Computed values

Task: estimate the DFT-PBEsol result for Sr2AgGa3 (P-6m2, #187).
Answer: ΔHf -0.4 eV/atom

Q: What does r2SCAN+rVV10 give for HfPtS3Se (Cm)?
A: The CBM effective mass is 0.45 mₑ.

Task: estimate the hybrid DFT (HSE06) result for AgGa3As2Te2 (P-4m2, #115).
Answer: theoretical VBM–CBM gap 0.7 eV

Q: What does optB88-vdW give for SrCu4Ag (F-43m, #216)?
A: The theoretical VBM–CBM gap is 0.0 eV.